Simulation summary

rev-vdW-DF2 run on dissociation of adsorbed CH₃CH₂OH into adsorbed CH₂CH₂OH and H on PF₃-precovered Ir(111) (2.9 PF₃ per nm²), 1.03 nm² surface supercell (remark: not checked against measurements) finished: reaction energy (each species adsorbed separately) = -0.15 eV
rev-vdW-DF2 run on reaction Ru(acac)(CO)* → Ru(CO)* + acac* on Al/Ru-terminated RuAl(110), acac: acetylacetonate (remark: this method puts whole depositions too far uphill) finished: reaction energy (each species adsorbed separately) = 0.42 eV
rev-vdW-DF2 on r2SCAN+rVV10 geometries run on amorphous-phase As₂Se₃, reaction As-As + H2 → As-H + H-As of one molecule with one As-As bond, minimum from a search over such bonds (remark: the same calculation in r2SCAN+rVV10 missed its lab check on reaction energies; a learned potential made the glass) finished: reaction energy (from the free gas and the empty glass, negative if favourable) = 0.27 eV
HSE06-D3(BJ)//r2SCAN+rVV10 run on otherwise clean Si(111)-2×2 with adatoms, reaction I* + H* → HI(g) (recombinative desorption) at an adatom and the nearest rest atom (Si-I and Si-H), surface cell area 1.54 nm² (remark: not checked against measurements) finished: reaction energy (to the separated products) = 2.86 eV
rev-vdW-DF2 run on SiH₂Cl₂* → SiH₂Cl* + Cl* step on Co/Si-terminated CoSi(100) carrying 1.3 preadsorbed N,N'-diisopropylacetamidinate (iPr-amd) ligands per nm², 1.56 nm² cell, iPr-amd: N,N'-diisopropylacetamidinate (remark: not checked against measurements; it may split as it lands) finished: reaction energy (each species adsorbed separately) = -0.38 eV
rev-vdW-DF2//r2SCAN+rVV10 run on β-Si₃N₄(0001) terminated with 6.0 NH₂ and 6.0 NH groups per nm², reaction N-H* + N-Ta(NMe2)4* → (N)2Ta(NMe2)3* + HNMe2 (later ligand exchange; following N-H* + Ta(NMe2)5 → N-Ta(NMe2)4* + HNMe2; the grafted Ta is bonded to one NH of the surface), 1.50 nm² surface cell (remark: not checked against measurements) finished: reaction energy (to the separated products, at the best site found) = 0.52 eV
rev-vdW-DF2 run on reaction TaHCp2(NH)* → TaCp2(NH)* + H* on N-terminated ε-TaN(10-11) (remark: this method puts whole depositions too far uphill) finished: reaction energy (each species adsorbed separately) = -0.50 eV
HSE06-D3(BJ)//r2SCAN+rVV10 with a ωB97M-V cluster correction run on α-cristobalite SiO2(101) with 4.9 single silanols per nm², reaction O-SiH2(NEt2)* + N2H4 → O-SiH2(NHNH2)* + HNEt2 (co-reactant's ligand exchange; following O-H* + SiH2(NEt2)2 → O-SiH2(NEt2)* + HNEt2; the grafted Si is bonded to one O of the surface), 1.63 nm² cell (remark: not checked against measurements; the by-product is still bonded) finished: reaction energy (from the separated reactants to the adsorbed products, before desorption) = -0.07 eV, desorption energy of the gaseous product = 0.21 eV
HSE06-D3(BJ)//r2SCAN+rVV10 run on hydroxylated monoclinic HfO₂(-111) surface with terminal and bridging OH densities of 2.3 and 2.3 nm⁻², respectively, reaction O-H* + Cu(hfac)2 → O-Cu(hfac)* + Hhfac (first ligand exchange), surface cell area 1.31 nm² (remark: not checked against measurements) finished: reaction energy (from the separated reactants to the separated products) = -0.40 eV, reaction energy (from the separated reactants to the separated products, at the best site found) = -0.43 eV, reaction energy (from the separated reactants to the adsorbed products, before desorption) = -1.43 eV, desorption energy of the gaseous product = 1.04 eV
optB88-vdW//rev-vdW-DF2 run on the reaction Zn(C2H5)* + WOF4* → Zn(C2H5)F* + WOF3* on W(110) (remark: this method puts whole depositions too far uphill; an adsorbate has partly split) finished: reaction energy (each species adsorbed separately) = -0.61 eV
RPBE//rev-vdW-DF2 run on the reaction SiH3CH3* → SiH2CH3* + H* on Si-terminated C54-TiSi2(111) precovered with 17.6 Ti per nm², 1.36 nm² cell (remark: not checked against measurements; the program warned about an electronic state; an adsorbed state may be short-lived; it may split as it lands) finished: reaction energy (each species adsorbed separately) = -0.71 eV
RPBE//rev-vdW-DF2 run on CHC(O)O* + O* → CC(O)O* + OH* step on the (100) surface of Rh (remark: not checked against measurements) finished: reaction energy (each species adsorbed separately) = -0.18 eV
PBE0-D3(BJ) on r2SCAN+rVV10 geometries run on amorphous SiOCN network in which 11% of the atoms are hydrogen (simulation cell Si₄₀O₄₀N₁₈C₁₀H₁₄), reaction Si-O + HCl → Si-Cl + H-O of one molecule with one Si-O bond, site-averaged over 3 representative bonds (remark: the same calculation in r2SCAN+rVV10 missed its lab check on reaction energies; the glass is a bond-switching model; many such bonds gave no path; at some sites the attacked bond doesn't fully break) finished: reaction energy (from the free gas and the empty glass, negative if favourable) = 1.62 eV
r2SCAN+rVV10//rev-vdW-DF2 run on the reaction MoF2* + H* → MoF* + HF* on Si-terminated Mo5Si3(110) (remark: this method puts whole depositions too far uphill) finished: reaction energy (each species adsorbed separately) = 1.18 eV
optB88-vdW//rev-vdW-DF2 run on the reaction Hf(CH3)2Cp2* + H* → Hf(CH3)Cp2* + CH4* on Si-terminated HfSi(210) (axes b < c < a) (remark: this method puts whole depositions too far uphill) finished: reaction energy (each species adsorbed separately) = -0.76 eV
r2SCAN on r2SCAN+rVV10 geometries run on amorphous-phase InGaZnO₄, reaction Ga-O + HCl → Ga-Cl + H-O of one molecule with one Ga-O bond, d(Ga–O) = 1.92 Å, chosen as typical, attacked GaO_5 site, leaving O coordinated by 1 Ga, 2 Zn and 1 In (102°, 105°, 109° to the bond) (remark: the same calculation in r2SCAN+rVV10 missed its lab check on reaction energies; a learned potential made the glass; other bonds change too; the search is unsure in glasses with a metal; the molecule falls apart with no barrier; the attacked bond doesn't fully break; includes a lasting rearrangement of the glass) finished: reaction energy (from the free gas and the empty glass, negative if favourable) = 1.36 eV
RPBE//rev-vdW-DF2 run on elementary step SiF₂(CH₃)₂* + * → SiF₂CH₃* + CH₃* on Pt(111) (remark: not checked against measurements) finished: reaction energy (each species adsorbed separately) = -0.55 eV
rev-vdW-DF2 run on Hf(NH)Br₃(ad) → Hf(HBr)NBr₂(ad) on HfN(100) (Hf/N-terminated) (remark: this method puts whole depositions too far uphill) finished: reaction energy (each species adsorbed separately) = 3.08 eV
optB88-vdW//rev-vdW-DF2 run on cleavage of AlH₃I* into AlH₂I* + H* on a D0₂₃ ZrAl₃(110) slab terminated by Al (remark: this method puts whole depositions too far uphill) finished: reaction energy (each species adsorbed separately) = -0.21 eV
r2SCAN+rVV10//rev-vdW-DF2 run on reaction cyclo[C(CHC)CHCHCHCH]* → cyclo[C(CHC)CCHCHCH]* + H* on Al-terminated Ni₂Al₃(10-11) (remark: not checked against measurements) finished: reaction energy (each species adsorbed separately) = 0.26 eV
r2SCAN+rVV10//rev-vdW-DF2 run on reaction SiH₃Cl* → SiH₂Cl* + H* on Si-terminated PtSi(011) (axes b < a < c) precovered with 6.3 Cl per nm², 1.58 nm² surface supercell (remark: not checked against measurements; the surface itself rearranges) finished: reaction energy (each species adsorbed separately) = -0.09 eV
r2SCAN+rVV10//rev-vdW-DF2 run on the reaction CNH2* → CNH* + H* on Al-terminated NiAl(100) (remark: not checked against measurements) finished: reaction energy (each species adsorbed separately) = -0.98 eV
optB88-vdW//rev-vdW-DF2 run on reaction SiHN(C(CH₃)(NCH₃))(CH₃)* ⟶ SiN(C(CH₃)(NCH₃))(CH₃)* + H* on a NiSi(010) slab terminated by Ni and Si (cell axes ordered b < a < c) (remark: not checked against measurements) finished: reaction energy (each species adsorbed separately) = -0.16 eV
rev-vdW-DF2 on r2SCAN+rVV10 geometries run on SiOₓ (amorphous, x = 1.75, cell formula Si₄₀O₇₀), reaction Si-Si + HBr → Si-Br + H-Si of one molecule with one Si-Si bond, attack on Si bonded to 3 O and 1 Si at one representative 2.32 Å bond, displacing Si bonded to 2 O and 2 Si at 106°, 106° and 117° to the breaking bond (remark: the same calculation in r2SCAN+rVV10 missed its lab check on reaction energies; the glass is a bond-switching model; other bonds change too) finished: reaction energy (from the free gas and the empty glass, negative if favourable) = 2.22 eV